Computed values

Within DFT-r2SCAN, a (100) slab of ZrTiAs (about 8 Å thick, with Sc for the outermost Ti) is found to have a N(E) within ~0.2 eV of EF of 0.729 states/eV per atom, a spin polarisation in the vicinity of the Fermi level of 17.39 % and a largest on-site spin moment of 0.825 Bohr magnetons.

As on the Ge site (AsGe) (site 1 of 7) in Ge₇Si₆C₃ (space group R3m) (4.76% As) was studied in DFT-PBEsol, where its lattice constant a equals 3.619 angstrom, its cell length c equals 73.18 angstrom, its mean distance between the dopant and its 4 nearest neighbours equals 2.363 angstrom and its ΔV_atom/V_atom equals 0.084 %.